RPBE//rev-vdW-DF2 gives TaI5(ad) + Al(N(CH3)2)2(ad) → TaI4(ad) + Al(N(CH3)2)2I(ad) on Al3Ta(110) (Al-terminated) an activation energy relative to the separately adsorbed reactants of 0.24 eV.